Computed values

When CsSb₂Se₆ in Fd3̄m (fixed CsW₂Se₆ cell) is calculated with DFT (PBE), the density of states within about 0.4 eV of the Fermi level is 0.491 states/eV per atom.